Computed values

Compound & Space group & Theory & Result \\
\hline
hexagonal PrAuSn & P63mc, no. 186 & DFT (r2SCAN) & ρλ product along the least favorable axis 161 ×10⁻¹⁶ Ω m² \\
tetragonal BaCdI4 & I41/amd, no. 141 & r²SCAN+rVV10 & Cd–I nearest-neighbor distance 2.78 Å; Ba–I nearest-neighbor distance 3.48 Å \\